Calculated properties

| Compound | Symmetry | System | Method | Remark | Result |
|---|---|---|---|---|---|
| ordered inverse spinel dizinc stannate | P4122 | nickel incorporated on the zinc sublattice, Wyckoff 4a site, 6-fold coordinated by O, mean neighbour distance 2.13 Å | DD-RSH-CAM | - | distance from the Ni atom to its nearest neighbour, O (charge +2) 2.05 Å; displacement of the Ni atom from the lattice site (charge +2) 0.16 Å; distance from the Ni atom to its nearest neighbour, O (charge +1) 1.96 Å; displacement of the Ni atom from the lattice site (charge +1) 0.06 Å; distance from the Ni atom to its nearest neighbour, O (charge 0) 2.07 Å; displacement of the Ni atom from the lattice site (charge 0) 0.07 Å |
| zinc-blende gallium monoarsenide | F-43m | pair made of oxygen incorporated on the arsenic sublattice and boron incorporated on the gallium sublattice, q = -1, point group Cs | RPBE at r²SCAN's lattice | - | bond length O-B (at the defect, 64-site cell, one k-point) 1.332 Å |
| rutile titanium(IV) oxide | - | pair made of a hydrogen interstitial and magnesium incorporated on the titanium sublattice, charge -1, C1 symmetry, local vibrational mode: the 2nd highest of 2, a bend or wag of H across its bond to O | RPBE at r²SCAN's lattice | the perfect host has unstable modes in r2SCAN | harmonic wavenumber 1027 cm-1 |
| bare InP(110) surface | - | reaction TiCl4 → TiCl3* + Cl* (dissociative adsorption), periodic surface cell, 1.47 nm² | rev-vdW-DF2//r²SCAN+rVV10 | r2SCAN+rVV10 missed its lab check on barriers | activation barrier (from the adsorbed state) 0.17 eV; transition-state energy (relative to the separated reactants) -0.82 eV; reverse barrier 0.23 eV; overall barrier (largest rise from any state to a later one) 0.17 eV |
| W_Mo in free-standing monolayer 2H-MoS2 under 4% biaxial tensile strain | - | - | DFT-HSE06 | not checked against measurements | formation energy when neutral (from bcc W and bcc Mo) 0.13 eV |
| SiH2I2(a) → SiHI2(a) + H(a) on Si-terminated t-MoSi2(112) predosed to a coverage of 5.6 I atoms/nm² | - | cell cross-section 1.24 nm^2 | RPBE//rev-vdW-DF2 | the barrier may be far too high, as the path may not begin at the reactant's lowest pose; the surface itself rearranges; the layer rearranges into a higher form than its reference, and a lower one may exist; the search may have missed a lower arrangement of the layer | energy of the transition state relative to the gas-phase reactant 2.79 eV |
| wolfram | Pm-3n | chromium interstitial migration | optB86b-vdW on r²SCAN geometries | not checked against measurements; activation energies built on it missed their lab check | migration barrier (in all three dimensions) 0.76 eV |
| adsorbate-free Ti(0001) surface | - | ordered monolayer of the phosphonic acid C12H27O3P (R-PO(OH)2 → RPO3H* + ½ H2, R = dodecyl), grafting density 3.85 molecules/nm², 2 per simulation cell | optB88-vdW on rev-vdW-DF2 geometries | not checked against measurements; r2SCAN+rVV10's magnetism here may be an artefact; a packing that reacted further is lower, so the layer may not last; without spin, though the layer may be magnetic | reaction energy per molecule (from the uncoated surface and the gas, negative if favourable) -5.27 eV |
| gas-phase reaction CpTa(CO)₄ + N2H4 → Ta(NH2NH)(CO)4 + cyclopentadiene | - | - | ωB97M-V//ωB97X-D3(BJ) | this method missed its lab check on transition metals' reaction enthalpies | reaction enthalpy at 298 K 129.5 kJ/mol; Gibbs energy of reaction at 100 °C and 1 bar 125.4 kJ/mol; Gibbs energy of reaction at 200 °C and 1 bar 124.2 kJ/mol; Gibbs energy of reaction at 300 °C and 1 bar 122.9 kJ/mol; Gibbs energy of reaction at 400 °C and 1 bar 121.6 kJ/mol |
| alpha-quartz SiO2 | P3221 | Hf on Si's site next to S on O's site, charge +3, spin 1/2, about C1 symmetry, nucleus: O with 2 Si at 1.59 to 1.64 Å, 3.89 Å from the atom with the most spin | DFT-HSE06 | - | isotropic ¹⁷O hyperfine coupling a -3.16 MHz; axial ¹⁷O hyperfine coupling b (A∥ = a + 2b) -0.71 MHz; quadrupole coupling eQVzz/h of ¹⁷O -5.70 MHz; field-gradient asymmetry η 0.21; net spin on the atom (in its Voronoi cell) 0.003 electrons; net p spin on the atom (in its PAW sphere) 0.003 electrons |
| Si(100)-(2×1), with one H on each dimer atom | - | C atom (in C5H5Mn; bonded to H, 2 C and Mn; one of 5 alike) of the adsorbed product of the step Si-H* + MnCp2 → Si-Mn(C5H5)* + CpH, coverage 0.85 per nm² | r²SCAN ΔSCF on r²SCAN+rVV10 geometries | not checked against measurements; the product may have lower forms | core-level C 1s binding-energy shift (relative to C bonded to 4 H in gaseous CH4) -1.16 eV; initial-state part of the C 1s shift (relative to C bonded to 4 H in gaseous CH4) 1.63 eV; final-state (screening) part of the C 1s shift (relative to C bonded to 4 H in gaseous CH4) -2.79 eV |
| hydroxylated (-111) surface of monoclinic HfO2, bearing 2.3 terminal and 2.3 bridging OH groups per square nanometre | - | reaction O-Ta(NtBu)(NEt2)2* + H2O → O-Ta(NtBu)(NEt2)(OH)* + HNEt2 (co-reactant's ligand exchange; following O-H* + Ta(NtBu)(NEt2)3 → O-Ta(NtBu)(NEt2)2* + HNEt2; the grafted Ta is bonded to two O of the surface), periodic surface cell, 1.31 nm² | transition-state theory on r²SCAN+rVV10 | this method missed its lab check on barriers; a higher saddle may lie on the way; the barrier may be largely the molecule's release from another site | log10 of the rate of crossing the barrier in s⁻¹ (from the gas at 1 Torr, per free site, 300 °C) 3.4; log10 of the rate of crossing the barrier in s⁻¹ (from the gas at 1 Torr, per free site, 400 °C) 3.2; log10 of the rate constant of crossing the barrier in s⁻¹ (from the adsorbed state, 100 °C) -0.5; log10 of the rate constant of crossing the barrier in s⁻¹ (from the adsorbed state, 200 °C) 2.3; log10 of the rate constant of crossing the barrier in s⁻¹ (from the adsorbed state, 300 °C) 4.1; log10 of the rate constant of crossing the barrier in s⁻¹ (from the adsorbed state, 400 °C) 5.4 |
| Sc adatom on a free-standing 1H-WS2 monolayer with a nearest-neighbour S divacancy in the top layer | - | at the transition state for crossing the sheet | r²SCAN+rVV10 | - | deformation energy of the sheet 6.33 eV |
| bare ruthenium (0001) substrate | - | band of the bend of CH bonded to two C and Ru (mixed with the C-C stretch of CH bonded to two C and Ru; the highest in wavenumber of 6 such; 2 modes per cell) at the reacting site after the step RuCp2 → C10H9Ru* + H* (RuCp2 dissociates at a C-H bond of a ring), supercell cross-section 1.0 nm² | r²SCAN+rVV10 | the product may have lower forms | share of the named motion in the band 59 % |
| non-crystalline In–Ga–Zn oxide with [In]:[Ga]:[Zn] = 1:2:1 | - | O atom (bonded to 2 In and 2 Ga; 2.72 Å from the defect) at an O vacancy (charge 0; the missing O was bonded to 1 In and 2 Ga; nearest metals Ga at 1.6 Å, In at 1.9 Å, Ga at 2.4 Å, Zn at 2.8 Å and In at 3.6 Å) | DFT-r2SCAN | such values missed their lab check; a learned potential made the glass | quadrupole coupling C_Q of ¹⁷O -2.02 MHz; field-gradient asymmetry η 0.68 |
| the gas-phase protolysis TaCl5 + CH3SH → Ta(CH3S)Cl4 + HCl | - | - | PW6B95-D3(BJ)//ωB97X-D3(BJ) | the same calculation in ωB97M-V missed its lab check on transition metals' reaction enthalpies | reaction enthalpy at 298 K 17.2 kJ/mol |
| zincite (zinc monoxide) | - | pair made of sodium incorporated on the zinc sublattice and nitrogen incorporated on the oxygen sublattice, +2 charge state, S = 1, near-C1 symmetry | DD-PBE0 on HSE06 geometries | - | net spin on all the N atoms 1.16 electrons; net spin on all the Na atoms 0.01 electrons; net spin on all the O atoms 0.71 electrons; net spin on all the Zn atoms 0.13 electrons |
| ordered Mg0.5Zn0.5Se | P-4m2 | tin incorporated on the selenium sublattice, ordered alloy, under the most favorable growth conditions for the defect, Δμ_Sn = 0 eV and Δμ_Se = -1.66 eV relative to the elemental phases | r²SCAN+rVV10 with HSE06 band edges | not checked against measurements | formation energy with Fermi level at valence band top (charge +2) 0.78 eV; formation energy with Fermi level at valence band top (charge +1) 1.57 eV; formation energy with Fermi level at valence band top (charge 0) 2.89 eV; formation energy with Fermi level at valence band top (charge -1) 4.92 eV; formation energy with Fermi level at valence band top (charge -2) 8.21 eV; formation energy with Fermi level in mid gap 2.89 eV |
| uncovered, distorted (100) face of TaN in its cubic phase | - | Si atom (bonded to 4 O, and to N of the surface) of intact adsorbed Si(OEt)4, adsorbate coverage of 0.65 per nm² | PBEsol ΔSCF on r²SCAN+rVV10 geometries | not checked against measurements; the thin slab distorts; the surface is metastable, as it has a lower form; the slab is probably too thin, so it may be 0.4 eV off; the hole is probably overscreened in this small cell | core-level Si 2p3/2 binding-energy shift (relative to Si bonded to 4 O in gaseous Si(OEt)4, after adding the adsorbate-free surface's work function) -0.96 eV |
| HfSiO4 | I41/amd | Gd on Si's site, with the pure elements as reservoirs | rev-vdW-DF2 with HSE06 band edges | not converged with the cell's size; the guest's 4f shell is frozen; not checked against measurements | formation energy with Fermi level in mid gap 3.61 eV; most stable charge with Fermi level in mid gap -1 e |
| amorphous ternary oxide containing indium and zinc in a mole ratio of 1 to 5 | - | O atom (bonded to 5 Zn; 3.63 Å from the defect) at interstitial H (charge +1; as a hydroxyl; nearest metals Zn at 2.3 Å, Zn at 2.4 Å, Zn at 2.6 Å, Zn at 2.7 Å and Zn at 2.8 Å) | HSE06 on r²SCAN geometries | such values missed their lab check; a learned potential made the glass; includes a lasting rearrangement of the glass | quadrupole coupling C_Q of ¹⁷O 2.12 MHz |
| Rh(CH2CHCH2)2* + O* → Rh(CH2CHCH2)(CH2CHCH)* + OH* step on the (100) surface of Rh | - | - | rev-vdW-DF2 | - | C-H distance in the transition state (breaking bond) 1.34 Å; H-O distance in the transition state (forming bond) 1.31 Å; magnitude of the transition state's imaginary frequency (rigid slab) 1418 cm-1; net Bader charge on the adsorbate in the transition state -0.77 e; zero-point correction to the forward barrier -0.10 eV |
| H in place of one Ru atom in the top plane of the Al/Ru-terminated RuAl(110) surface | - | H sits at the side of the vacancy, whose formation is included | BEEF-vdW on rescaled rev-vdW-DF2 geometries | the same calculation in rev-vdW-DF2 missed its lab check on pure metals | substitution energy (H taken from gaseous ½ H2, Ru returned to solid Ru) 0.15 eV; segregation energy (from the like site 4.2 Å deep, negative if this site is favored) -1.73 eV |
| Zn-substituted BAs (F-43m, B-site dopant fraction 3.12%, dopant concentration 1.1×10²¹ cm⁻³) | - | neutral dopants arranged periodically, fixed undoped r2SCAN cell, without spin-orbit interaction | LAK on r²SCAN geometries | not checked against measurements | calculated band gap of the undoped host 1.719 eV |
| Al on Si's site with added H near the interface of SiO2 on Si(001) | - | 3.6 Å into the Si from interface 1 | DFT-HSE06 | one site in one model; not checked against measurements | binding energy (positive if bound) relative to a free H atom (charge 0 before and after) 2.51 eV; binding energy (positive if bound) relative to a free H atom (Fermi level at the VBM of Si) 2.51 eV; binding energy (positive if bound) relative to a free H atom (Fermi level at mid-gap of Si) 2.07 eV; binding energy (positive if bound) relative to a free H atom (Fermi level at the CBM of Si) 1.50 eV |
| tetragonal rutile tin(IV) oxide | - | pair made of zinc incorporated on the tin sublattice and tantalum incorporated on the tin sublattice, charge +1, spin 1, about C1 symmetry, nucleus: Zn with 4 O at 1.94 to 2.22 Å, part of the defect, 2.31 Å from the atom with the most spin | r²SCAN on HSE06 geometries | - | quadrupole coupling eQVzz/h of ⁶⁷Zn 19.9 MHz; net spin on the atom (in its Voronoi cell) 0.006 electrons |
| C-type yttrium sesquioxide | - | ruthenium interstitial migration, path: the lowest for long-range travel, charge +1 | DFT-r2SCAN | a change of spin could lower the barrier; not checked against measurements | migration barrier 2.32 eV; migration volume (positive if pressure raises the barrier) 4.6 Å³ |
| non-crystalline InGaZnO4 formed by cooling at 3 kelvin per picosecond | - | In atom (bonded to 5 O; to 6 O without the defect; 2.17 Å from the defect) at an O vacancy with one H 2.3 Å away (charge -1; as H on metal; the missing O was bonded to 2 In and 1 Ga; the metals nearest to the vacant site are Ga at 1.4 Å, In at 1.8 Å, In at 2.2 Å, Ga at 3.3 Å and Zn at 3.5 Å) | HSE06 on r²SCAN geometries | such values missed their lab check, which had only other elements; a learned potential made the glass; metals trap two of the electrons, and in HSE06 such forms are almost never as stable as charge +1 | quadrupole coupling C_Q of ¹¹⁵In -286 MHz |
| Ta5N6 | P63/mcm | cobalt incorporated on the tantalum sublattice, most stable of the symmetry-inequivalent sites | RPBE on r²SCAN geometries | not checked against measurements | solution energy (against bulk Co and bulk Ta) 1.38 eV |
| β-Si3N4(0001) with 6.0 NH2 and 6.0 NH per nm² | - | reaction N-H* + N-B(NH2)2* → (N)2B(NH2)* + NH3 (condensation; following N-H* + BCl3 → N-BCl2* + HCl and then N-BCl2* + NH3 → N-BCl(NH2)* + HCl and then N-BCl(NH2)* + NH3 → N-B(NH2)2* + HCl; the grafted B is bonded to one NH of the surface), 1.50 nm² cell | HSE06-D3(BJ)//r²SCAN+rVV10 | - | calculated gap of the thin slab with its surface states (before the step) 4.17 eV; highest occupied level of the slab (before the step, relative to vacuum) -4.91 eV; lowest unoccupied level of the slab (before the step, relative to vacuum) -0.74 eV; calculated gap of the thin slab with its surface states (after the step, with any gaseous product gone) 4.19 eV; highest occupied level of the slab (after the step, with any gaseous product gone, relative to vacuum) -4.94 eV; lowest unoccupied level of the slab (after the step, with any gaseous product gone, relative to vacuum) -0.76 eV |
| reaction Pt(acac)2(g) + 2 Al(CH3)3(g) → Pt(s) + 2 Al(acac)(CH3)2(g) + 1/2 C2H4(g) + CH4(g) | - | acac: acetylacetonate | ωB97M(2) with measured sublimation enthalpies | the same calculation in ωB97M-V missed its lab check | reaction enthalpy at 298 K -5.90 eV |
| Li on Zr's site in amorphous Ru50Zr50 | - | mean over sites | RPBE on r²SCAN geometries | not checked against measurements; a learned potential made the glass; only 1 site gave a value; sites were chosen for an easy hop of the host's atom | binding energy to a neighbouring Zr vacancy (positive if they attract) -0.02 eV |